Computed values

Within r2SCAN, SrSc4Cu5 (P4/mmm) is found to have a real permittivity ε′ at 633 nm of -2.7 and an ε_2 at 633 nm of 8.2. Within r2SCAN, Al5LaPt2 (Immm) is found to have a real permittivity ε′ at 633 nm of 2.5 and an ε_2 at 633 nm of 23. Within r2SCAN, Cr4PdV5 (P4/mmm) is found to have a real permittivity ε′ at 633 nm of 13 and an ε_2 at 633 nm of 22. Ag7Ga2Mg3 (I4/mmm) was studied in r2SCAN, where its real permittivity ε′ at 633 nm equals -17 and its ε_2 at 633 nm equals 15. Within r2SCAN, Al2Au2Pd3 (C2/m) is found to have a real permittivity ε′ at 633 nm of -7.9 and an ε_2 at 633 nm of 13. Within r2SCAN, Ag2Rh3Sr8 (Cmmm) is found to have a real permittivity ε′ at 633 nm of -6.4 and an ε_2 at 633 nm of 12. ScPd6Au5 (Immm) was studied in r2SCAN, where its real permittivity ε′ at 633 nm equals -3.1 and its ε_2 at 633 nm equals 23. Within r2SCAN, Ca3Pd4Zn2 (C2/m) is found to have a real permittivity ε′ at 633 nm of -4.5 and an ε_2 at 633 nm of 9.1.